Calculated properties

Q: What does HSE06 give for C on Se's site beside a vacancy of Se in the same plane in free-standing monolayer 2H-WSe2?
A: The most stable charge with Fermi level in mid gap is 0.00 e, the highest stable charge is 0.00 e and the lowest stable charge is -1 e.

Task: estimate the HSE06 result for Mn_W in free-standing monolayer 2H-WS2.
Answer: most stable charge with Fermi level in mid gap 0.00 e, highest stable charge 1 e and lowest stable charge -1 e

Q: What does dielectric-dependent range-separated hybrid r2SCAN give for O on S's site beside a vacancy of S across the layer in free-standing monolayer 2H-MoS2?
A: The most stable charge with Fermi level in mid gap is 0.00 e, the highest stable charge is 1 e and the lowest stable charge is -1 e.